Simulation summary

Crystal, Symmetry, Case, Theory, Frequency below which heat is carried (50%) [cm-1], Frequency below which heat is carried (90%) [cm-1]
SrAlRuO6, P312, at 600 K, DFT (r2SCAN), 57, 258
Co₂Pt₂O₇, Fd3̄m, at T = 300 K, r2SCAN+U, 73, 193
Ba₄PdP₂, I4̄2d, at T = 600 K, r2SCAN+rVV10, 29, 81
Ca₂ZnN₂, I4/mmm, at T = 300 K, DFT (r2SCAN), 101, 238
Ga₂Te₅, Cmc2₁, at T = 600 K, r2SCAN+rVV10, 32, 85
Y₂Pd₂O₅, P4₂/m, at T = 300 K, DFT (r2SCAN), 60, 162
AgSc5S8, F-43m, at 600 K, DFT (r2SCAN), 37, 155
Nd₃Si₂O₈Cl, Pnma, at T = 300 K, DFT (r2SCAN), 59, 147
Mn₂SiSe₄ olivine, -, at T = 300 K, DFT (r2SCAN), 39, 108
α-MgSO₄, -, at T = 300 K, DFT (r2SCAN), 119, 226
Ti₄SiN₃, P6₃/mmc, at T = 300 K, DFT (r2SCAN), 136, 240
orthorhombic BiNbO₄, -, at T = 600 K, DFT (r2SCAN), 71, 470
PdTe₂O₅, C2/c, at T = 300 K, r2SCAN+rVV10, 47, 196
Ba2GeSb4S10, P42/mbc, at 300 K, r2SCAN+rVV10, 23, 77
Cu2ZnSiTe2Se2, Fmm2, at 300 K, DFT (r2SCAN), 33, 73
Mg2CdZn2S5, I-4m2, at 300 K, DFT (r2SCAN), 43, 130
ordered In₀.₅Ga₀.₅N, Pmc2₁, at T = 600 K, DFT (r2SCAN), 83, 194
Pd₉Si₂, Pnma, at T = 300 K, DFT (r2SCAN), 42, 111
Er₂SiO₄S, Cmce, at T = 300 K, DFT (r2SCAN), 53, 221
Y₃ONTe₂, Pnma, at T = 600 K, DFT (r2SCAN), 48, 173
SrCa₂Te₃, Immm, at T = 300 K, r2SCAN+rVV10, 47, 92
AgInTe2, I-42d, at 300 K, r2SCAN+rVV10, 16, 62
sarcopside-type Ni₃(PO₄)₂, P2₁/c, at T = 600 K, r2SCAN+U, 74, 161
Sr₆CaSn(BO₃)₆, R3̄, at T = 600 K, DFT (r2SCAN), 51, 198
K₄Na₂TeO₆, P2₁/c, at T = 300 K, DFT (r2SCAN), 52, 424
YVO4, I41/amd, at 300 K, DFT (r2SCAN), 81, 203
Ca₂MgTeO₆, P2₁/c, at T = 300 K, DFT (r2SCAN), 81, 171
Zr9S2, I41/amd, at 300 K, DFT (r2SCAN), 47, 112
orthorhombic SmF₃, -, at T = 300 K, DFT (r2SCAN), 61, 180
BaSr₂S₃, Immm, at T = 600 K, r2SCAN+rVV10, 49, 123
MgTi₂O₂(PO₄)₂, P2₁/c, at T = 300 K, DFT (r2SCAN), 79, 234
CaNiPd3O8, R-3m, at 600 K, r2SCAN+U, 81, 223